compound & symmetry & case & method & E$_{vac}$ − E$_{CBM}$ [eV] \\
\hline
PtS$_{2}$ (001) & Fd$\bar{3}$m & film 7.5 angstroms in thickness & HLE17 & 6.8 \\